Simulation summary

- In2GaTe3 (P-3m1), +2% biaxial strain in the (0001) plane: HSE06 computed bandgap 0.0 eV
- Ga₆PAs₅ (C222), on the lattice of Al6PAs5: HSE06 computed bandgap 1.5 eV
- Y₃TeS₂ (P-3m1): HSE06 computed bandgap 0.0 eV
- CuGe2Sb2As (Cm): r2SCAN computed bandgap 0.0 eV
- silver cadmium aluminum oxide (AgCd₂AlO₄) (I-42m): rSCAN computed bandgap 0.3 eV
- VCo3S4 (P-43m), on the lattice of VCo3Se4: r2SCAN computed bandgap 0.0 eV
- In₂Al₂GaP₄As (Imm2): HSE06 computed bandgap 2.0 eV
- YSeO3F (P21/m), -1.5% uniaxial strain along [100]: HSE06 computed bandgap 5.6 eV
- intermetallic SrYAu₂Ga₂ (P-3m1): BEEF-vdW computed bandgap 0.0 eV
- intermetallic Zr₄Nb₄Al₃Ga (Amm2): PBEsol+DMFT computed bandgap 0.0 eV
- SrGeN₂ (I-42d): HSE06 computed bandgap 4.0 eV
- cesium strontium fluoride (CsSr₂F₅) (I4/mmm): HSE06 computed bandgap 7.8 eV
- In₃AlPAs₃ (Pmm2), at 2 GPa: CAM-B3LYP computed bandgap 3.5 eV
- intermetallic AgZrZn₂ (Amm2): HSE06 computed bandgap 0.0 eV
- intermetallic HfRh₂Zn (P4/mmm): HSEsol+SOC computed bandgap 0.0 eV
- intermetallic Ti₃Zn₂Ga (P4/mmm), -1.5% biaxial strain in the (001) plane: HISS computed bandgap 0.0 eV